DFT results

Within DFT (PBEsol), AgTlTe [P-6m2] is found to have a lowest zone-center optical phonon frequency (negative if imaginary) of 17.38 cm-1.